Calculated properties

Compound; Space group; System; Method; Remark; net spin magnetization integrated over the cell [μ_B]; max. atomic spin moment m_s [μ_B]
Mo2VSe5Te; -; Nb-on-Mo substitution (Nb_{Mo}) (next to 4 Se and 2 Te) in a sheet, 1 out of 6; DFT (PBEsol); -; 1.964; 0.568
ruthenium(III) iodide (RuI3); P63/mcm; Co-on-Ru substitution (CoRu), 1 out of 6; HSE06 hybrid DFT; -; 0.997; 0.836
Mg3Zn4O7; C2; neutral missing Mg atom (VMg) (site 2 of 2), 28 atoms per supercell; BEEF-vdW; -; 2; 0.325
NaNiO6I; P312; neutral I interstitial, 27-atom cell; r2SCAN+rVV10; -; 3; 0.876
MnZn2WO6; R3; Cd-on-Mn substitution (CdMn), 1 out of 4; r2SCAN meta-GGA; not the ground state; 15; 4.262
Ag3NbSe2Te2; Cmm2; neutral Ag-on-Nb antisite, 32-atom cell; r2SCAN+D3(BJ); doubtful: the moment doesn't fit the electron count, so bands are partly filled on this k-mesh; 2.441; 0.308
trirutile Ta2VO6; -; Cl-on-O substitution (Cl_{O}) (site 2 of 2), 1 out of 24; r2SCAN meta-GGA; not the ground state; 11; 2.222
inverse spinel ferroferric oxide; -; Pb-on-Fe substitution (PbFe) (4-fold site), 4.17% Pb-doped; HSE03; -; 108; 4.002
ordered Rb0.5K0.5SrI3; R3; neutral missing Sr atom (VSr) (site 2 of 2), 30 atoms per supercell; DFT (PBEsol); -; 2; 0.464
MgNiO2; Pmmm; Fe-on-Ni substitution (FeNi), 1 out of 8; r2SCAN meta-GGA; -; 2; 3.411
La4Ti3O12; R-3; Ta-on-Ti substitution (TaTi) (site 2 of 2), 1 out of 6; rMS-RPBEl; -; 1; 0.396
CNAS (Ca3Al3Si2NbO14); -; Ge-on-Al substitution (GeAl), 1 out of 6; r2SCAN meta-GGA; -; 1; 0.240
K3BAs2; C2/c; Te substituting for As, 1 in 8; r2SCAN+D3(BJ)-ATM; -; 1; 0.254
K2H2VOF5; C2/c; Mn substituting for V, 1 in 4; r2SCAN meta-GGA; -; 10; 3.418
rhombohedral LaAlO3; R-3c; Ni substituting for Al, 25% Ni; r2SCAN meta-GGA; -; 1; 0.986
Zn2PN3; Cmc21; Ge-on-P substitution (GeP), 1 out of 6; r2SCAN meta-GGA; doubtful: the moment doesn't fit the electron count, so bands are partly filled on this k-mesh; 0.528; 0.062